Calculated properties

Li2BaSiO4 (I-42m), +2% biaxial strain in the (100) plane | GGA-PBEsol (remark: doubtful) | hole mass (harmonic mean over directions) 1.229 m_e
Sr2CuO2I (R-3m), -1.6% biaxial strain in the (0001) plane | evGW0@r²SCAN | calculated smallest direct gap 4.168 eV